Ti4 cluster on Rh(111), putative global minimum, unreacted with the surface; r2SCAN+rVV10 (remark: this method missed its lab check; the slab's magnetism may be an artefact); energy gain per atom on clustering of isolated adatoms (positive if clustering is favorable) -0.27 eV; binding energy of one atom to the rest of the adsorbed cluster, relative to an isolated adatom (positive if bound) -0.41 eV; energy per metal atom referenced to the bulk phase of the metal -1.05 eV; binding energy per atom relative to free atoms (positive = bound) 5.93 eV
α-cristobalite SiO2(101) with 4.9 single silanols per nm², band of the bend of OH bonded to Si (the higher in wavenumber of 2 such; one mode per cell) at the reacting site after the step O-HfCl3* + glycol → O-HfCl2(OCH2CH2OH)* + HCl (earlier: HfCl4 binds at O-H and loses Cl as HCl), 1.6 nm² cell; r2SCAN+rVV10 (remark: not checked against measurements; the product may have lower forms); IR intensity per cell with the field normal to the surface 2.2 km/mol